First-principles data

formula	space group	system	method	d_Hf–O (2 nearest O) [Å]	distance from Hf to each of its 3rd to 6th closest O neighbors [Å]
magnesium oxide	Fm-3m	hafnium at the magnesium position, defect charge +1, spin magnetic moment 1 μ_B	GGA-PBEsol	2.08	2.17